gaseous SeH(NiPr2) (name: (diisopropylamido)hydridoselenium) was studied in ωB97X-D3(BJ), where its net atomic charge of selenium in the Hirshfeld scheme equals 0.05 e, its Hirshfeld charge of the lone H atom attached to the central Se atom equals 0.02 e and its HPA charge on N(iPr)₂ equals -0.07 e.